The reaction N-H* + SiH2I2 → N-SiH2I* + HI on a-Si₃N₄ with 4.3 NH₂/nm² and 4.3 NH/nm² (in-plane cell area 1.16 nm², pressure of the gas 10 Pa) was studied in transition-state theory on HSE06-D3(BJ)//r²SCAN+rVV10 (remark: r2SCAN+rVV10 missed its lab check on sticking probabilities; its edge-sharing tetrahedra may be unusually reactive; one patch of a glass that a learned potential made; the adsorbed by-product has given its proton to another atom; the slab has a lower form), where its log10(k_−1/s⁻¹) for the reverse step at 250 °C equals 2.7.
Within harmonic transition-state theory on RPBE//rev-vdW-DF2, the SiHCl₃* → SiCl₃* + H* step on the Ni-terminated δ-Ni₂Si(100) slab (axes b < a < c) (remark: it probably has a faster way to split) is found to have a lg(k_fwd/s⁻¹) at 200 °C of 12.6, a lg(k_fwd/s⁻¹) at 300 °C of 12.7, a lg(k_fwd/s⁻¹) at 400 °C of 12.8, a log10 k_b (s⁻¹ per site, unit coverages) at 300 °C of 10.4 and a log10 of the reactive sticking coefficient at 300 °C of 0.0.
Within r²SCAN-D4//ωB97X-D3(BJ), gaseous NiF (name: nickel monofluoride) (remark: not checked against measurements; an electronic state is unsure) is found to have an ionisation energy (vertical) of 9.27 eV and a first adiabatic ionization energy of 9.16 eV.
Within r2SCAN, an O atom (bonded to 2 In and 1 Zn; 2.79 Å from the defect) at interstitial H (charge -1; as H on metal; nearest metals Zn at 1.6 Å, Zn at 1.7 Å, Zn at 2.9 Å, Zn at 3.1 Å and In at 3.3 Å) in reduced-density amorphous InGaZnO₄ (ρ = 5.53 g cm⁻³) (remark: not checked against measurements; a learned potential made the glass; usually not the lowest form at this charge; without the cell's charged background, about 0.2 eV higher per unit of positive charge; with the core hole its sign may differ) is found to have an initial-state O 1s core-level binding energy shift relative to the O average in the defect-free film of -0.41 eV and an O 1s binding energy shift without final-state effects, relative to the same atom in the absence of the defect of -0.24 eV.
Within HSE06, Ca₅Ag₃ (space group I4/mcm, no. 140) (r2SCAN-relaxed structure) is found to have an average carrier speed at the Fermi level of 5.68 ×10⁵ m/s.
An O atom (bonded to 2 In and 1 Zn; 3.02 Å from the defect) at interstitial H (charge -1; as H on metal; nearest metals In at 1.8 Å, Zn at 2.1 Å, In at 2.6 Å, Zn at 2.8 Å and In at 3.0 Å) in amorphous phase of In-Ga-Zn-O with 4:1:1 cation stoichiometry was studied in r2SCAN (remark: not checked against measurements; a learned potential made the glass; usually not the lowest form at this charge; without the cell's charged background, about 0.2 eV higher per unit of positive charge; with the core hole its sign may differ), where its initial-state O 1s core-level binding energy shift relative to the O average in the defect-free film equals -0.32 eV and its O 1s binding energy shift without final-state effects, relative to the same atom in the absence of the defect equals 0.00 eV.
The reaction HBr(g) → HBr(surface, split or whole) on (0001) surface of α-Al₂O₃ with 5.1 HBr per nm² adsorbed on the clean surface (surface area of 1.37 nm² per cell) was studied in HSE06//r²SCAN+rVV10 (remark: not checked against measurements), where its coverage-averaged reaction energy, 0 → this coverage equals -1.82 eV and its mean ΔE_rxn from 2.9 nm⁻² up to this coverage equals -1.66 eV.
MoCl5 adsorbed on a full inhibitor layer of butylphosphonic acid (bound by BuPO3H2 → PC4H10O3* + ½ H2; 5.4 per nm²) on clean Cu(111) surface (in-plane cell area 1.48 nm², pressure of the gas 10 Pa) was studied in transition-state theory on r²SCAN+rVV10 (remark: not checked against measurements; the adsorbed precursor is ionized, so this holds only at about one per cell; with estimated vibrations), where its log10 of the fractional coverage of physisorbed or chemisorbed intact molecules in equilibrium with the gas at 400 °C, not counting reactions equals -6.1.
Within PBEsol ΔSCF on r²SCAN+rVV10 geometries, a C atom (in a molecule with no bond to the surface; bonded to H and 2 C; one of 5 alike) of intact adsorbed SiPh(OMe)3 on amorphous SiO₂ surface with Si-CH₃ species at an areal density of 4.1 nm⁻² (at a coverage of 0.69/nm²) (remark: not checked against measurements; one small patch, and a learned potential made the glass) is found to have a core-level C 1s binding-energy shift (relative to C bonded to H and 2 C in gaseous SiPh(OMe)3, 1.39 and 1.39 Å from its heavy neighbours) of -1.13 eV.
Within transition-state theory with Eckart tunneling on ωB97M-V//ωB97X-D3(BJ), the gas-phase reaction RuO4 + Si(NH2)(OSiH3)3 → RuO3(NHSi(OSiH3)3)(OH) (second reactant: a molecular model of an amino group on oxide; surface modeled: silicon oxynitride) (remark: not checked against measurements; spin-contaminated; part of the path wasn't followed, so the barrier may be higher) is found to have a log₁₀[k_∞(100 °C)/(cm³ molec⁻¹ s⁻¹)] of -33.6, a log₁₀[k_∞(200 °C)/(cm³ molec⁻¹ s⁻¹)] of -29.8, a log₁₀[k_∞(300 °C)/(cm³ molec⁻¹ s⁻¹)] of -27.3 and a log₁₀[k_∞(400 °C)/(cm³ molec⁻¹ s⁻¹)] of -25.5.
Within r²SCAN on HSE06 geometries, a vacancy on the silicon sublattice (VSi) in 4H-SiC (4H polytype, charge -3, spin 1/2, on the quasi-cubic site of Si, about Cs symmetry, nucleus: C with 4 Si at 1.88 to 1.91 Å, 2.91 Å from the atom with the most spin, mean of 2 alike) is found to have a local spin population from Voronoi analysis of 0.040 electrons.
Within HSE06, fluorine at an interstitial site (Fᵢ) in hexagonal La₂O₃ (space group P3̄m1, no. 164) (at the energy minimum of the migration path) (remark: not checked against measurements) is found to have a lowest principal value of the force dipole tensor at defect charge q = -1, Fermi level at the top of the valence band (positive when it dilates the crystal) of 1.8 eV, an elastic dipole tensor, middle principal component, q = -1, E_F at VBM, positive if the defect expands the lattice of 6.8 eV and a largest principal value of the elastic dipole tensor in charge state -1 with the Fermi level at the VBM (positive for lattice expansion) of 6.8 eV.
gaseous AlMe2(OEt) (name: ethoxodimethylaluminium) was studied in B2GP-PLYP-D3(BJ)//ωB97X-D3(BJ) (remark: not checked against measurements), where its ionisation energy (vertical) equals 9.72 eV and its first adiabatic ionization energy equals 8.92 eV.
Within RPBE, substitutional Si at the Al site of the Σ5 (310)[001] symmetric tilt grain boundary in CsCl-type IrAl (area per solute atom of 0.85 nm²) (remark: not checked against measurements) is found to have a change in Griffith work of interfacial separation per solute atom (Rice-Wang, negative if embrittling), solute at the energetically preferred site on either fracture surface of -0.64 eV.
Within r²SCAN+rVV10, polar orthorhombic (Pca21) Hf₀.₅Zr₀.₅O₂ ((111) epitaxial film, biaxial strain of +2%, alloy modelled by one Hf₁₆Zr₁₆O₆₄ SQS, spatially uniform switching via a tetragonal structure) is found to have a transition-state cell volume normalised by the number of cation sites of 34.06 Å³ and a theoretical bandgap energy (at the transition state) of 4.78 eV.
Within ωB97X-D3(BJ), gaseous Te(tBu)2⁻ (doublet, in loosely held pieces, anion of: bis(tert-butyl)tellurium) is found to have a net Hirshfeld charge on the Te atom of -0.55 e and an integrated spin density on the Te atom (Hirshfeld partitioning) of 0.00.
Sb on W's site in free-standing monolayer 2H-WS2 was studied in rev-vdW-DF2 (remark: such values missed their lab check), where its trap level E_t − E_v (+/0) equals -0.07 eV, its trap depth E_c − E_t (+/0) equals 1.93 eV, its (+1/0) transition level referenced to vacuum equals -6.00 eV, its trap level E_t − E_v (0/-) equals 0.85 eV, its trap depth E_c − E_t (0/-) equals 1.02 eV and its (0/-1) transition level referenced to vacuum equals -5.08 eV.
Within scalar-relativistic LDA, a neutral Br atom interacting with a neutral Rh atom in vacuum (lowest-energy state found, with respect to the isolated atoms) (remark: not checked against measurements; the basis may hold a barely bound electron too tightly) is found to have a pair potential V(r) at r = 0.35 Å of 6456.8 eV and a pair potential V(r) at r = 0.4 Å of 4550.4 eV.
wet-chemical oxidation of the Ge-H bond in Ge(GeH₃)₃-H (cluster model for Ge) with aqueous PAA (peracetic acid) (etchant conc. 1 M, single-step oxidation, 3 added explicit H₂O) was studied in ωB97M-V/SMD//B3LYP-D4 (remark: this method missed its lab check), where its E_elec(RC) rel. to isolated reactants equals -36.6 kJ mol⁻¹ and its ΔE_el(separated reactants → product complex) equals -399.0 kJ mol⁻¹.
Within r2SCAN, an O vacancy near the interface in HfO₂/SiO₂/Si(110) (Si-coordinated site (CN = 2) in a-SiO₂, d = 2.5 Å from interface 1, upper Si(110) face in contact with SiO₂) (remark: one site in one model; one charge is only metastable; not converged with the cell's size; the same calculation in HSE06 missed its lab check) is found to have a thermodynamic charge-state transition energy (+2/+1) from the top of the silicon valence band of 1.00 eV, a thermodynamic charge-state transition energy (+2/0) from the top of the silicon valence band of -0.59 eV and a thermodynamic charge-state transition energy (+1/0) from the top of the silicon valence band of -2.19 eV.
Within PBE0-D3(BJ)//ωB97X-D3(BJ), the gas-phase dissociation SnMeI2 → SnMeI + I (remark: not checked against measurements) is found to have a bond dissociation energy at 0 K of 1.56 eV.
single Ta atom on freestanding GaSe monolayer with one Se vacancy in the top Se layer (at its most stable site) was studied in r²SCAN+rVV10 (remark: the atom pulls one of the sheet's from its place), where its z − z_mid, with z_mid the mid-plane of the sheet equals 0.13 Å, its net Bader charge of Ta equals 0.81 e, its atomic moment of tantalum by Hirshfeld analysis equals 0.57 μB, its spin moment of the whole cell (N↑ − N↓) equals 1 μB, its r_min(Ta–Ga) equals 2.51 Å and its r_min(Ta–Se) equals 2.80 Å.
Within HISS + transition-state theory with a kT/h prefactor, a Si dangling bond (backed by three Si, a centre of the Pb family) near the interface of SiO2 on Si(110) (0.7 Å into the Si from interface 2, total charge 0, reaction: Si• + HF → Si-F + H) (remark: one path at one site in one model; the released atom ends up bonded, not free; an end point may not be fully relaxed; more than one step, with one saddle converged; not checked against measurements) is found to have a zero-point-corrected log10 of the reverse reaction rate in s⁻¹ at 125 °C of 0.0 and a zero-point-corrected log10 of the reverse reaction rate in s⁻¹ at 400 °C of 5.5.
Within RPBE ΔSCF on r²SCAN+rVV10 geometries, a C atom (in C2H6N; bonded to 3 H and N; C-N 1.45 Å) of the adsorbed product of the step Ta(NMe2)5 → Ta(NMe2)4* + NMe2* on bare Ru(0001) (coverage 0.99 per nm²) (remark: its lab check passed, but had no case like this; the product may have lower forms) is found to have a C 1s core-level binding energy relative to E_F (calibrated against one experimental peak) of 285.66 eV.
C trapped at a vacancy of Ni in Ni2Al3 (space group P-3m1) was studied in r²SCAN+rVV10 on rescaled r²SCAN geometries (remark: not checked against measurements), where its log₁₀ c_v for 50% C trapping at 100 °C (c_v in vacancies per host atom) equals -16.1, its log₁₀ c_v for 50% C trapping at 400 °C (c_v in vacancies per host atom) equals -9.1 and its log₁₀ c_v for 50% C trapping at 800 °C (c_v in vacancies per host atom) equals -5.9.
Within B3LYP-D4/C-PCM, the reaction of the silicon oxynitride model cluster Si(NH₂)₂(OH)-OSiH₃ with aqueous OH⁻ to break the Si–O bond (microsolvated by 3 extra waters, 1 mol/L etchant, associative route) (remark: this method missed its lab check) is found to have a Gibbs free energy rise ΔG (25 °C, between the two barrier-defining points of ωB97M-V) of 72.7 kJ mol⁻¹.
the gas-phase reaction V(NEt2)4 → V(NHEt)(NEt2)3 + C2H4 was studied in r²SCAN-D4//PBE0-D3(BJ) (remark: not checked against measurements), where its enthalpy of reaction at 298 K equals 80.5 kJ mol⁻¹.
A Zn atom (bonded to 4 O; 3.70 Å from the defect) at interstitial H (charge -1; as a hydroxyl; nearest metals Ga at 2.3 Å, In at 2.4 Å, Zn at 2.7 Å, In at 2.7 Å and Zn at 2.8 Å) in amorphous phase of In-Ga-Zn-O with 2:1:2 cation stoichiometry was studied in r2SCAN (remark: not checked against measurements; a learned potential made the glass; it may ionize in a larger cell; metals trap two of the electrons, and in HSE06 such forms are almost never as stable as charge +1; without the cell's charged background, about 0.2 eV higher per unit of positive charge; with the core hole its sign may differ), where its initial-state Zn 1s core-level binding energy shift relative to the Zn average in the defect-free film equals 0.18 eV and its Zn 1s binding energy shift without final-state effects, relative to the same atom in the absence of the defect equals 0.08 eV.
the gas-phase reaction Zr(nPr)Cl3 → ZrCl3 + nPr was studied in a collision-limit estimate on r²SCAN-D4//PBE0-D3(BJ) (remark: not checked against measurements), where its common logarithm of an upper bound on the high-pressure-limit rate constant in s⁻¹ at 200 °C equals -9.7, its common logarithm of an upper bound on the high-pressure-limit rate constant in s⁻¹ at 300 °C equals -4.7 and its common logarithm of an upper bound on the high-pressure-limit rate constant in s⁻¹ at 400 °C equals -1.2.
Within PBEsol ΔSCF on r²SCAN+rVV10 geometries, a C atom (in C3H9Si; bonded to 3 H and Si; one of 3 alike) of reacted SiMe3(OH) (split into C3H9Si (on Si) and OH (on Si)) on p(2×2) asymmetric-dimer reconstruction of clean Si(100) (at a coverage of 0.85/nm²) (remark: its lab check passed, but had no case like this; other products may be lower) is found to have a binding energy E_b of the carbon 1s level with respect to the vacuum level of the surface without adsorbates (calibrated to one measured line) of 289.04 eV.
polar orthorhombic (Pca21) HfO2 with Ca on 3.12% of the cation sites and compensating vacancies on 1.56% of the O sites ((111) film at -3% biaxial strain, one quasi-random Hf31CaO63 cell, uniform polarization reversal with the polar and spacer layers swapping roles) was studied in r²SCAN+rVV10, where its average displacement of the anions with respect to the cations equals 0.568 Å and its effective charge of an anion over its travel equals -1.96 e.
Within RPBE//rev-vdW-DF2, cyclo[C(CHCH3)CHCHCHCHCH] adsorbed on Mo(111) (remark: the same calculation in rev-vdW-DF2 missed its lab check) is found to have a formation energy (reference species: CH₄(g), H₂(g)) of 8.36 eV.